First-principles data

At the LDA level, wurtzite AlN with 16.7% Ca and 16.7% Si on the cation sublattice (no applied stress, one SQS realization with cell contents Al₃₂Ca₈Si₈N₄₈, uniformly poled (one domain)) (remark: the same calculation in r2SCAN+rVV10 missed its lab check) shows a piezoelectric modulus d31 of -3.1 pm/V and a piezoelectric modulus d15 of -4.6 pm/V.

At the LDA level, Ga/Ta co-substituted Pca2₁ HfO₂ (Ga on 12.5% of cation sites, Ta on 12.5% of cation sites) (cell and ions relaxed to zero stress, single Hf₂₄Ga₄Ta₄O₆₄ SQS cell, single-domain state, 1 along the long axis, 3 along P measured from the fluorite phase) (remark: not checked against measurements; uncertain, as one strain is very soft) shows a piezoelectric modulus d31 of -6.2 pm/V, a piezoelectric modulus d32 of -1.8 pm/V, a piezoelectric modulus d15 of -4.8 pm/V and a piezoelectric modulus d24 of 10.7 pm/V.

At the r2SCAN level, Y,Ge-codoped polar orthorhombic (Pca2_1) Hf₀.₅Zr₀.₅O₂ with Y on 12.5% and Ge on 6.25% of the cation sites and compensating vacancies on 3.12% of the O sites (cell and ions relaxed to zero stress, single Hf₁₃Zr₁₃Y₄Ge₂O₆₂ SQS cell, single-domain state, 1 along the long axis, 3 along P measured from the fluorite phase) (remark: not checked against measurements) shows a piezoelectric modulus d31 of -2.1 pm/V, a piezoelectric modulus d32 of -1.4 pm/V, a piezoelectric modulus d15 of 0.2 pm/V and a piezoelectric modulus d24 of 11.4 pm/V.

According to PBEsol, polar orthorhombic (Pca21) HfO2 with Sc on 18.8% of the cation sites and compensating vacancies on 4.69% of the O sites (stress-free, one quasi-random Hf26Sc6O61 cell, single domain, axis 1 the long one and 3 along the polarization as counted from fluorite) (remark: not checked against measurements; the polar phase is strongly distorted; a more distorted form of the stress-free polar phase is lower) has a piezoelectric modulus d31 of 3.5 pm/V, a piezoelectric modulus d32 of -3.3 pm/V, a piezoelectric modulus d15 of 2.2 pm/V and a piezoelectric modulus d24 of 14.1 pm/V.

According to r2SCAN+rVV10, Al₀.₇₅Sc₀.₂₅N (wurtzite), Ti content 12.5% of cation sites, compensating cation vacancies 4.17% of cation sites (no applied stress, one SQS realization with cell contents Al₂₈Sc₁₂Ti₆N₄₈, uniformly poled (one domain)) (remark: this method missed its lab check; uncertain, as one strain is very soft) has a piezoelectric modulus d31 of -15.1 pm/V and a piezoelectric modulus d15 of -1.4 pm/V.

According to r2SCAN, Gd,Ga-codoped polar orthorhombic (Pca2_1) ZrO₂ with Gd on 6.25% and Ga on 6.25% of the cation sites and compensating vacancies on 3.12% of the O sites (cell and ions relaxed to zero stress, single Zr₂₈Gd₂Ga₂O₆₂ SQS cell, single-domain state, 1 along the long axis, 3 along P measured from the fluorite phase) (remark: not checked against measurements; uncertain, as one strain is very soft) has a piezoelectric modulus d31 of 71.9 pm/V, a piezoelectric modulus d32 of -60.0 pm/V, a piezoelectric modulus d15 of -4.1 pm/V and a piezoelectric modulus d24 of 16.1 pm/V.

At the HSE06 level, Sc/V co-substituted Pca2₁ ZrO₂ (Sc on 9.38% of cation sites, V on 9.38% of cation sites) (cell and ions relaxed to zero stress, single Zr₂₆Sc₃V₃O₆₄ SQS cell, single-domain state, 1 along the long axis, 3 along P measured from the fluorite phase) (remark: not checked against measurements) shows a piezoelectric modulus d31 of -3.5 pm/V, a piezoelectric modulus d32 of -1.7 pm/V, a piezoelectric modulus d15 of -26.2 pm/V and a piezoelectric modulus d24 of -6.2 pm/V.

According to r2SCAN+rVV10, Sc-doped wurtzite AlN (50% of cations replaced), dopants in full columns along [0001] (single-domain configuration, supercell of Al₂₄Sc₂₄N₄₈, σij = 0 for all components) (remark: uncertain, as one strain is very soft) has a piezoelectric modulus d31 of -27.3 pm/V and a piezoelectric modulus d15 of -1.4 pm/V.

According to LDA, polar orthorhombic (Pca21) Hf0.5Zr0.5O2 with La on 12.5% of the cation sites and compensating vacancies on 3.12% of the O sites (stress-free, one quasi-random Hf14Zr14La4O62 cell, single domain, axis 1 the long one and 3 along the polarization as counted from fluorite) (remark: not checked against measurements) has a piezoelectric modulus d31 of 1.4 pm/V, a piezoelectric modulus d32 of -5.0 pm/V, a piezoelectric modulus d15 of 2.9 pm/V and a piezoelectric modulus d24 of 8.5 pm/V.

According to r2SCAN, polar orthorhombic (Pca21) Hf0.5Zr0.5O2 with Er on 12.5% of the cation sites and compensating vacancies on 3.12% of the O sites (stress-free, one quasi-random Hf14Zr14Er4O62 cell, single domain, axis 1 the long one and 3 along the polarization as counted from fluorite) (remark: not checked against measurements) has a piezoelectric modulus d31 of 1.4 pm/V, a piezoelectric modulus d32 of -3.2 pm/V, a piezoelectric modulus d15 of 3.0 pm/V and a piezoelectric modulus d24 of 9.8 pm/V.

At the r2SCAN+rVV10 level, wurtzite Al₀.₆₇Sc₀.₃₃N with 8.33% Zn and 8.33% Hf on the cation sublattice (no applied stress, one SQS realization with cell contents Al₂₄Sc₁₆Hf₄Zn₄N₄₈, uniformly poled (one domain)) (remark: this method missed its lab check; uncertain, as one strain is very soft) shows a piezoelectric modulus d31 of -16.3 pm/V and a piezoelectric modulus d15 of -2.2 pm/V.

According to r2SCAN+rVV10, polar orthorhombic (Pca21) Hf0.5Zr0.5O2 with Er on 18.8% of the cation sites and compensating vacancies on 4.69% of the O sites (stress-free, one quasi-random Hf13Zr13Er6O61 cell, single domain, axis 1 the long one and 3 along the polarization as counted from fluorite) (remark: not checked against measurements; the polar phase is strongly distorted; a more distorted form of the stress-free polar phase is lower) has a piezoelectric modulus d31 of 1.9 pm/V, a piezoelectric modulus d32 of -2.2 pm/V, a piezoelectric modulus d15 of 1.7 pm/V and a piezoelectric modulus d24 of 10.4 pm/V.

At the HSE06 level, wurtzite AlN with 12.5% Be and 12.5% Zr on the cation sublattice (no applied stress, one SQS realization with cell contents Al₃₆Be₆Zr₆N₄₈, uniformly poled (one domain)) (remark: the same calculation in r2SCAN+rVV10 missed its lab check; linear only in small strains) shows a piezoelectric modulus d31 of -3.8 pm/V and a piezoelectric modulus d15 of -1.9 pm/V.

According to r2SCAN+rVV10, La/P co-substituted Pca2₁ Hf₀.₅Zr₀.₅O₂ (La on 6.25% of cation sites, P on 6.25% of cation sites) (cell and ions relaxed to zero stress, single Hf₁₄Zr₁₄La₂P₂O₆₄ SQS cell, single-domain state, 1 along the long axis, 3 along P measured from the fluorite phase) (remark: not checked against measurements; the polar phase is strongly distorted; a more distorted form of the stress-free polar phase is lower; uncertain, as one strain is very soft) has a piezoelectric modulus d31 of 12.8 pm/V, a piezoelectric modulus d32 of -27.1 pm/V, a piezoelectric modulus d15 of 20.2 pm/V and a piezoelectric modulus d24 of 4.5 pm/V.

At the HSE06 level, wurtzite ZnO with Sc on 4.17% of the cation sites and compensating vacancies on 2.08% of the cation sites (stress-free, one quasi-random Zn45Sc2O48 cell, single domain) (remark: the same calculation in r2SCAN+rVV10 missed its lab check) shows a piezoelectric modulus d31 of -6.5 pm/V and a piezoelectric modulus d15 of -9.9 pm/V.

According to PBEsol, beryllium-doped wurtzite ZnO (25% of cation sites) (no applied stress, one SQS realization with cell contents Zn₃₆Be₁₂O₄₈, uniformly poled (one domain)) (remark: the same calculation in r2SCAN+rVV10 missed its lab check) has a piezoelectric modulus d31 of -4.0 pm/V and a piezoelectric modulus d15 of -8.5 pm/V.

At the r2SCAN level, Zn₀.₆₇Mg₀.₃₃O (wurtzite), Sn content 2.08% of cation sites, compensating cation vacancies 2.08% of cation sites (no applied stress, one SQS realization with cell contents Zn₃₀Mg₁₆SnO₄₈, uniformly poled (one domain)) (remark: the same calculation in r2SCAN+rVV10 missed its lab check; uncertain, as one strain is very soft; linear only in small strains) shows a piezoelectric modulus d31 of -11.0 pm/V and a piezoelectric modulus d15 of -9.5 pm/V.

According to LDA, Hf₀.₅Zr₀.₅O₂ (polar orthorhombic Pca2₁) doped with Yb on 12.5% of the cation sublattice and charge-balanced by vacancies on 3.12% of O sites (cell and ions relaxed to zero stress, single Hf₁₄Zr₁₄Yb₄O₆₂ SQS cell, single-domain state, 1 along the long axis, 3 along P measured from the fluorite phase) (remark: not checked against measurements) has a piezoelectric modulus d31 of 4.9 pm/V, a piezoelectric modulus d32 of -3.9 pm/V, a piezoelectric modulus d15 of 5.1 pm/V and a piezoelectric modulus d24 of 14.8 pm/V.

At the LDA level, polar orthorhombic (Pca21) HfO2 with Te on 12.5% of the cation sites (stress-free, one quasi-random Hf28Te4O64 cell, single domain, axis 1 the long one and 3 along the polarization as counted from fluorite) (remark: not checked against measurements) shows a piezoelectric modulus d31 of -2.5 pm/V, a piezoelectric modulus d32 of -1.5 pm/V, a piezoelectric modulus d15 of -3.2 pm/V and a piezoelectric modulus d24 of 6.0 pm/V.

At the PBEsol level, polar Pca21 ZrO₂ containing 12.5 Y atoms per 100 cation sites and 3.12 compensating vacancies per 100 O sites (dopants successively filling adjacent cation sheets normal to [001]) (zero stress, Zr₂₈Y₄O₆₂ supercell, single domain, axis 1 ∥ long axis, axis 3 ∥ P (fluorite reference)) (remark: not checked against measurements; the polar phase is strongly distorted) shows a piezoelectric modulus d31 of 6.6 pm/V, a piezoelectric modulus d32 of -5.6 pm/V, a piezoelectric modulus d15 of 3.7 pm/V and a piezoelectric modulus d24 of 17.3 pm/V.

At the PBEsol level, La,Si-codoped polar orthorhombic (Pca2_1) ZrO₂ with La on 12.5% and Si on 6.25% of the cation sites and compensating vacancies on 3.12% of the O sites (cell and ions relaxed to zero stress, single Zr₂₆La₄Si₂O₆₂ SQS cell, single-domain state, 1 along the long axis, 3 along P measured from the fluorite phase) (remark: not checked against measurements; the polar phase is strongly distorted) shows a piezoelectric modulus d31 of -8.2 pm/V, a piezoelectric modulus d32 of 1.5 pm/V, a piezoelectric modulus d15 of -0.2 pm/V and a piezoelectric modulus d24 of 14.6 pm/V.

At the PBEsol level, La,Si-codoped polar orthorhombic (Pca2_1) Hf₀.₅Zr₀.₅O₂ with La on 12.5% and Si on 6.25% of the cation sites and compensating vacancies on 3.12% of the O sites (cell and ions relaxed to zero stress, single Hf₁₃Zr₁₃La₄Si₂O₆₂ SQS cell, single-domain state, 1 along the long axis, 3 along P measured from the fluorite phase) (remark: not checked against measurements) shows a piezoelectric modulus d31 of -2.4 pm/V, a piezoelectric modulus d32 of -3.9 pm/V, a piezoelectric modulus d15 of 1.7 pm/V and a piezoelectric modulus d24 of 10.2 pm/V.

At the LDA level, wurtzite GaN with 33.3% Ca and 16.7% Nb on the cation sublattice (no applied stress, one SQS realization with cell contents Ga₂₄Ca₁₆Nb₈N₄₈, uniformly poled (one domain)) (remark: the same calculation in r2SCAN+rVV10 missed its lab check; uncertain, as one strain is very soft) shows a piezoelectric modulus d31 of -10.8 pm/V and a piezoelectric modulus d15 of -7.7 pm/V.

At the PBEsol level, Hf₀.₇₅Zr₀.₂₅O₂ (polar orthorhombic Pca2₁) doped with La on 12.5% of the cation sublattice and charge-balanced by vacancies on 3.12% of O sites (cell and ions relaxed to zero stress, single Hf₂₁Zr₇La₄O₆₂ SQS cell, single-domain state, 1 along the long axis, 3 along P measured from the fluorite phase) (remark: not checked against measurements; uncertain, as one strain is very soft) shows a piezoelectric modulus d31 of -2.5 pm/V, a piezoelectric modulus d32 of -4.1 pm/V, a piezoelectric modulus d15 of 1.7 pm/V and a piezoelectric modulus d24 of 8.1 pm/V.

At the PBEsol level, Hf₀.₅Zr₀.₅O₂ (polar orthorhombic Pca2₁) doped with Sm on 12.5% of the cation sublattice and charge-balanced by vacancies on 3.12% of O sites (cell and ions relaxed to zero stress, single Hf₁₄Zr₁₄Sm₄O₆₂ SQS cell, single-domain state, 1 along the long axis, 3 along P measured from the fluorite phase) (remark: not checked against measurements; the polar phase is strongly distorted) shows a piezoelectric modulus d31 of 1.6 pm/V, a piezoelectric modulus d32 of -1.9 pm/V, a piezoelectric modulus d15 of 4.9 pm/V and a piezoelectric modulus d24 of 13.8 pm/V.

According to r2SCAN+rVV10, wurtzite GaN with 12.5% Li and 12.5% Nb on the cation sublattice (no applied stress, one SQS realization with cell contents Ga₃₆Li₆Nb₆N₄₈, uniformly poled (one domain)) (remark: this method missed its lab check; the gap is narrow, which makes responses unsure) has a piezoelectric modulus d31 of -1.7 pm/V and a piezoelectric modulus d15 of -2.5 pm/V.

According to HSE06, Pca2₁ ZrO₂ with 25% Ce on the cation sites (cell and ions relaxed to zero stress, single Zr₂₄Ce₈O₆₄ SQS cell, single-domain state, 1 along the long axis, 3 along P measured from the fluorite phase) (remark: not checked against measurements; the polar phase is strongly distorted) has a piezoelectric modulus d31 of -1.1 pm/V, a piezoelectric modulus d32 of -2.1 pm/V, a piezoelectric modulus d15 of -1.9 pm/V and a piezoelectric modulus d24 of 10.3 pm/V.

At the PBEsol level, wurtzite AlN with 33.3% Mg and 16.7% Ta on the cation sublattice (no applied stress, one SQS realization with cell contents Al₂₄Mg₁₆Ta₈N₄₈, uniformly poled (one domain)) (remark: the same calculation in r2SCAN+rVV10 missed its lab check; uncertain, as one strain is very soft) shows a piezoelectric modulus d31 of -23.3 pm/V and a piezoelectric modulus d15 of -2.2 pm/V.

According to LDA, Pca2₁ Hf₀.₅Zr₀.₅O₂ with 9.38% Si on the cation sites (cell and ions relaxed to zero stress, single Zr₁₅Hf₁₄Si₃O₆₄ SQS cell, single-domain state, 1 along the long axis, 3 along P measured from the fluorite phase) (remark: not checked against measurements; uncertain, as one strain is very soft) has a piezoelectric modulus d31 of -2.8 pm/V, a piezoelectric modulus d32 of -1.6 pm/V, a piezoelectric modulus d15 of -4.2 pm/V and a piezoelectric modulus d24 of 12.4 pm/V.

At the r2SCAN level, polar orthorhombic (Pca21) Hf0.5Zr0.5O2 with Ce on 25% of the cation sites (stress-free, one quasi-random Hf12Zr12Ce8O64 cell, single domain, axis 1 the long one and 3 along the polarization as counted from fluorite) (remark: not checked against measurements) shows a piezoelectric modulus d31 of -2.1 pm/V, a piezoelectric modulus d32 of -1.8 pm/V, a piezoelectric modulus d15 of -2.0 pm/V and a piezoelectric modulus d24 of 9.3 pm/V.

According to PBEsol, polar orthorhombic (Pca21) ZrO2 with Ga on 12.5% of the cation sites and F on 6.25% of the anion sites (stress-free, one quasi-random Zr28Ga4O60F4 cell, single domain, axis 1 the long one and 3 along the polarization as counted from fluorite) (remark: not checked against measurements; uncertain, as one strain is very soft) has a piezoelectric modulus d31 of -5.0 pm/V, a piezoelectric modulus d32 of -5.1 pm/V, a piezoelectric modulus d15 of -3.2 pm/V and a piezoelectric modulus d24 of 12.7 pm/V.

At the r2SCAN+rVV10 level, antimony-doped wurtzite GaN (25% of cation sites) (no applied stress, one SQS realization with cell contents Ga₃₆Sb₁₂N₄₈, uniformly poled (one domain)) (remark: this method missed its lab check) shows a piezoelectric modulus d31 of 1.9 pm/V and a piezoelectric modulus d15 of -4.7 pm/V.